Crystal & Symmetry & System & Functional & Remark & Result \\
\hline
SrMg$_{2}$Sn$_{4}$ & P$\bar{1}$, No. 2 & neutral $\mathrm{V_{Mg}}$, 28-atom supercell, elemental reference states & DFT (PBEsol) & - & formation enthalpy 0.65 eV \\
Mg2ZnBN3 & P63/mmc & As substituting for N (5-fold site), 4.17% As & vdW-DF-C09 & - & calculated largest energy gap near the Fermi level 0.216 eV; calculated gap between the highest occupied and lowest unoccupied levels 0.216 eV \\
RhTeBr & C2/m, No. 12 & 2D form, 3-layer slab & r²SCAN+D3(BJ)-ATM & - & CBM effective mass 0.35 m_0 \\
CoNi$_{2}$Cu$_{2}$Al$_{5}$ & P4mm, No. 99 & (110) surface, 6.1 Å slab & HSE06 hybrid DFT & doubtful: it includes the strain energy of another functional's geometry & surface energy 1.44 J/m2 \\
Fe$_{2}$CoNi$_{4}$ & I4/mmm, No. 139 & - & MACE-MPA-0 (machine-learned potential) & - & minimum optical phonon frequency ω$_{min}$ at the Γ point (imaginary modes negative) 91.01 1/cm \\
TaRuPtPd & Pmmm, No. 47 & neutral $\mathrm{V_{Ta}}$, cell size N$_{atoms}$ = 32 & r2SCAN meta-GGA & - & average outward displacement of the defect's nearest neighbors -0.011 angstrom; maximum displacement of a host atom from its unrelaxed position 0.045 angstrom \\
TiNb$_{2}$Si$_{6}$ & C222, No. 21 & - & r²SCAN+SOC & - & density of states within about 0.4 eV of the Fermi energy 0.268 states/eV per atom \\
Co5Ga6 & Immm & (001) surface, 18.0 Å film & MACE-MPA-0 (machine-learned potential) & - & surface energy 1.46 J/m2 \\
In$_{4}$BSb$_{5}$ & Cm, No. 8 & - & DFT (PBEsol) & - & density of states within about 0.4 eV of the Fermi energy 0.086 states/eV per atom \\
WPd$_{4}$Au & Pmmm, No. 47 & (110) surface, 9.1 Å slab & r2SCAN meta-GGA & - & electron work function 5.01 eV \\
VW$_{2}$Ge$_{3}$Si$_{3}$ & I4mm, No. 107 & - & HSE06 hybrid DFT & - & density of states within about 0.2 eV of the Fermi energy 0.233 states/eV per atom \\
PdPbF$_{6}$ & R$\bar{3}$m, No. 166 & (11$\bar{2}$0) surface, 11.0 Å slab & HSE06 hybrid DFT & - & mean nearest-neighbour distance 1.995 angstrom; geometric slab thickness excluding atomic radii 9.994 angstrom; minimum distance between any two atoms 1.881 angstrom \\